First-principles data

When C_i near the nitrided SiO2/4H-SiC(11-20) interface (bonded to 1 C + 2 Si at q = +2 and to 4 Si at q = -2, 4H-SiC, 0.9 Å from interface 2) is calculated with HSE06 (remark: one site in one model; shallow levels aren't counted; the defect moves or rebonds away from this site), the stable charge state at the VBM of 4H-SiC is 1 e and the q at EF = E_CBM (4H-SiC) is -2 e.